Computed values

We ran HSE06 on HfFeIrIn (space group F-43m) (-2.4% biaxial strain in the (110) plane) (remark: doubtful) and found that its theoretical band gap Eg is 0.55 eV. We ran r²SCAN+SOC on Pd3Cu (space group Pmmm) and found that its theoretical band gap Eg is 0.00 eV.